Computed values

With DFT-r2SCAN, we obtain for Hf2Zr3Al (Pmc21) an E_f of -0.1 eV/atom.

Calculations on CuScSe2 (P2/m) with DFT-r2SCAN yield an E_f of -1.3 eV/atom.

With r2SCAN+U, we obtain for Zn3Mn3O8 (C2/m) an E_f of -1.9 eV/atom.

Calculations on RbInGa2I8 (P-3) with r2SCAN+rVV10 yield an E_f of -0.7 eV/atom.

With DFT-r2SCAN, we obtain for RaCa2In6O12 (P-6) an E_f of -2.2 eV/atom.

With r2SCAN+rVV10, we obtain for C13H13BrN2O3 (P-1) an E_f of -0.2 eV/atom.

With DFT-r2SCAN, we obtain for K2SrCeO4 (P2/m) an E_f of -2.7 eV/atom.

Calculations on Rb2TlCaCl5 (P4/mmm) with r2SCAN+rVV10 yield an E_f of -2.2 eV/atom.